Calculated properties

Formula & Case & Functional & Remark & Result \\
\hline
formation of CH3COOH and SiF2(OH)2 from CH3C(O)OOH and SiHF2(OH) in aqueous solution & undissociated species, c = 1 mol/L, pure H2O as implicit solvent only & PBE0-D3(BJ)/SMD//B3LYP-D4 & checked against only a few measurements & change in Gibbs energy on reaction at 25 °C -439.2 kJ mol⁻¹ \\
aqueous HCl + Si(OH)3(OHf(OH)3) reaction that gives Si(OH)4 + HfCl(OH)3 & undissociated species, c = 1 mol/L, pure H2O as implicit solvent only & ωB97M-V/SMD//B3LYP-D4 & checked against only a few measurements & change in Gibbs energy on reaction at 25 °C -26.4 kJ mol⁻¹; ΔE_elec of reaction -26.3 kJ mol⁻¹ \\